Crystal & Case & Functional & Remark & Result \\
\hline
otherwise adsorbate-free Si(001)-(2×1) & reaction SnH2* → SnH* + H* (decomposition of an adsorbed fragment; the group's H moves to a surface Si atom that is bonded to its site) bridging neighbouring atoms of two dimers in one row (Si and Si), 2.36 nm² surface cell & transition-state theory on rev-vdW-DF2//r2SCAN+rVV10 & r2SCAN+rVV10 missed its lab check on barriers; a state with two lone dangling bonds may have a lower, spin-polarized form & log10 of the rate constant of crossing the barrier in s⁻¹ (400 °C) 10.9; log10 of the rate constant of crossing the barrier in s⁻¹ (600 °C) 11.3; log10 of the rate constant of crossing the barrier in s⁻¹ (800 °C) 11.6; log10 of the rate constant of crossing the barrier in s⁻¹ (1000 °C) 11.8 \\
otherwise H-covered Si(001)-2×1 & reaction SiCl4(g) → SiCl3* + Cl* (dissociative adsorption; SiCl3 goes to the Ge atom and Cl to the Si atom) at neighbouring atoms of two dimers in one row (bare Si and bare Ge), 2.36 nm² cell & transition-state theory on HSE06-D3(BJ)//r2SCAN+rVV10 & r2SCAN+rVV10 missed its lab check on barriers & log10 of the rate constant of crossing the barrier in s⁻¹ (from the adsorbed state, 800 °C) 10.6; log10 of the rate constant of crossing the barrier in s⁻¹ (from the adsorbed state, 1000 °C) 10.9 \\
(101)-oriented α-cristobalite SiO2 with 4.9 single surface silanol groups per square nanometer & etch step (*O)Si(OH)3 + H2O(g) + NH3(g) → *OH + NH3(g) + Si(OH)4(g) (H2O breaking the last Si-O back bond, with NH3 as the proton's relay; once the site has reacted with 2 H2O), 1.63 nm² surface cell & transition-state theory on rev-vdW-DF2//r2SCAN+rVV10 & r2SCAN+rVV10 missed its lab check on barriers; the products lie above the transition state & log10 of the rate constant of crossing the barrier in s⁻¹ (from the adsorbed state, 25 °C) -5.9; log10 of the rate constant of crossing the barrier in s⁻¹ (from the adsorbed state, 250 °C) 1.7; log10 of the rate constant of crossing the barrier in s⁻¹ (from the adsorbed state, 600 °C) 5.7 \\